Formula, Symmetry, Functional, Intraband plasma frequency [eV], "vF,rms [×10⁵ m/s]", Figure of merit ρ0λ [×10⁻¹⁶ Ω m²], Minimum plasma energy ħω_p [eV], Maximum Drude plasma frequency [eV], Electrical resistivity times electron mean free path (ρ·λ) for transport along the best axis [×10⁻¹⁶ Ω m²]
VSc₅N₆, C2/m, r²SCAN, 1.87, 2.80, 46.5, 1.19, 2.34, 31.4
Sc2Pt2In3Ga, Cm, r²SCAN, 3.79, 5.35, 19.7, 3.07, 4.52, 14.2
AlAu₆Ge₂, C2/m, r²SCAN, 5.65, 8.24, 13.3, 5.33, 6.05, 11.8
ZnNi₂Ca₂, Immm, r²SCAN, 4.60, 5.45, 13.3, 3.97, 5.25, 10.3